Simulation summary

HSE06 gives monoclinic MoGeO2 (No. 12) ((010) in-plane biaxial strain of -3%) an electronic DOS in a window of about ±0.2 eV centered on the Fermi energy of 0.273 states/eV per atom, an average electron speed at the Fermi level of 6.916 10⁵ m/s, a ΔE vs. the undeformed cell of 21.12 meV per atom and a ⟨σ∥⟩ (tension positive) of -9.821 GPa.
LDA predicts that cubic Li7Zn (No. 225) has an electronic DOS in a window of about ±0.2 eV centered on the Fermi energy of 0.492 states/eV per atom.
HSE06 predicts that trigonal CV2 (No. 164) has an electronic DOS in a window of about ±0.2 eV centered on the Fermi energy of 0.317 states/eV per atom.
MS-PBEl predicts that tetragonal MgVPb (No. 129) (4 GPa) has an electronic DOS in a window of about ±0.2 eV centered on the Fermi energy of 0.601 states/eV per atom.
HSE06 gives tetragonal LaPt2Cd2 (No. 139) an electronic DOS in a window of about ±0.2 eV centered on the Fermi energy of 0.436 states/eV per atom.
HSE06 gives cubic Mo3Sn (No. 223) (same cell size and shape as Mo3Al) an electronic DOS in a window of about ±0.2 eV centered on the Fermi energy of 0.414 states/eV per atom.
AM05 predicts that tetragonal TiNbRu2 (No. 123) (sheared by +3.6% between the [100] and [001] axes) has an electronic DOS in a window of about ±0.2 eV centered on the Fermi energy of 0.995 states/eV per atom, an average electron speed at the Fermi level of 3.276 10⁵ m/s, a ΔE vs. the undeformed cell of 5.465 meV per atom and a τ of 3.247 GPa.
HSE06 gives hcp Hf ((10-10) in-plane biaxial strain of +1%) an electronic DOS in a window of about ±0.2 eV centered on the Fermi energy of 0.499 states/eV per atom, an average electron speed at the Fermi level of 5.442 10⁵ m/s, a ΔE vs. the undeformed cell of 2.883 meV per atom and a ⟨σ∥⟩ (tension positive) of 2.209 GPa.
HSE06 predicts that rhombohedral Ta2V3Mn (No. 166) has an electronic DOS in a window of about ±0.2 eV centered on the Fermi energy of 0.276 states/eV per atom.
r2SCAN predicts that SnPb3CGe3 (P3m1) has an electronic DOS in a window of about ±0.2 eV centered on the Fermi energy of 0.200 states/eV per atom.
r²SCAN+SOC gives orthorhombic LuPd (No. 63) an electronic DOS in a window of about ±0.2 eV centered on the Fermi energy of 0.604 states/eV per atom and an average electron speed at the Fermi level of 5.434 10⁵ m/s.
PBEsol gives tetragonal Fr2RhF5 (No. 123) ((001) in-plane biaxial strain of -2%) an electronic DOS in a window of about ±0.2 eV centered on the Fermi energy of 0.800 states/eV per atom, a spin polarization near the Fermi level of -24.43 %, a maximum spin magnetic moment on a single atom of 0.140 Bohr magnetons, a ΔE vs. the undeformed cell of 2.194 meV per atom and a ⟨σ∥⟩ (tension positive) of -0.792 GPa.
PBEsol predicts that tetragonal ScTiCu4GeAl (No. 123) has an electronic DOS in a window of about ±0.2 eV centered on the Fermi energy of 0.353 states/eV per atom, a GH of 47.69 GPa, an aggregate Young's modulus Y (VRH) of 127.8 GPa, a single-crystal elastic constant C11 of 221.8 GPa, a single-crystal elastic constant C12 of 58.91 GPa and a single-crystal elastic constant C13 of 119.7 GPa.
LDA predicts that hexagonal MgNiP (No. 187) has an electronic DOS in a window of about ±0.2 eV centered on the Fermi energy of 0.387 states/eV per atom and an average electron speed at the Fermi level of 7.261 10⁵ m/s.
OFR2 predicts that Ga2PN (P4/mmm) (+2.4% biaxial strain in the (001) plane) has an electronic DOS in a window of about ±0.2 eV centered on the Fermi energy of 0.484 states/eV per atom, an average electron speed at the Fermi level of 4.924 10⁵ m/s and a ⟨σ∥⟩ (tension positive) of 5.338 GPa.
PBEsol predicts that W2Cu (P-3m1) has an electronic DOS in a window of about ±0.2 eV centered on the Fermi energy of 0.655 states/eV per atom, an average electron speed at the Fermi level of 4.272 10⁵ m/s, a GH of 79.98 GPa, an aggregate Young's modulus Y (VRH) of 217.9 GPa, a single-crystal elastic constant C11 of 405.6 GPa and a single-crystal elastic constant C12 of 201.6 GPa.
MS0 predicts that rhombohedral Sc2HfN2 (No. 166) has an electronic DOS in a window of about ±0.2 eV centered on the Fermi energy of 0.456 states/eV per atom.
LDA predicts that tetragonal TiNbVBi (No. 139) ((100) in-plane biaxial strain of -1%) has an electronic DOS in a window of about ±0.2 eV centered on the Fermi energy of 0.822 states/eV per atom.
r2SCAN gives orthorhombic MoC (No. 63) (8 GPa) an electronic DOS in a window of about ±0.2 eV centered on the Fermi energy of 0.458 states/eV per atom and an average electron speed at the Fermi level of 6.222 10⁵ m/s.
LDA gives Pt7Ni2 (P-31m) (at 5 GPa) an electronic DOS in a window of about ±0.2 eV centered on the Fermi energy of 1.681 states/eV per atom and a maximum spin magnetic moment on a single atom of 0.810 Bohr magnetons.
HSEsol gives monoclinic CrAs2 (No. 12) (uniaxial ε_[001] = +4.5%, ε⊥ = 0) an electronic DOS in a window of about ±0.2 eV centered on the Fermi energy of 0.096 states/eV per atom, a ΔE vs. the undeformed cell of 26.64 meV per atom and a uniaxial normal stress (compression negative) of 12.75 GPa.
r²SCAN+D3(BJ) predicts that orthorhombic GaH3 (No. 71) has an electronic DOS in a window of about ±0.2 eV centered on the Fermi energy of 0.120 states/eV per atom.
OFR2 gives orthorhombic Ti3MoIr2 (No. 65) ((001) in-plane biaxial strain of -1%) an electronic DOS in a window of about ±0.2 eV centered on the Fermi energy of 0.436 states/eV per atom, a ΔE vs. the undeformed cell of 3.179 meV per atom and a ⟨σ∥⟩ (tension positive) of -3.260 GPa.
r2SCAN predicts that rhombohedral In3GaP2Sb2 (No. 160) ((0001) in-plane biaxial strain of +3.6%) has an electronic DOS in a window of about ±0.2 eV centered on the Fermi energy of 0.032 states/eV per atom, a ΔE vs. the undeformed cell of 25.76 meV per atom and a ⟨σ∥⟩ (tension positive) of 3.744 GPa.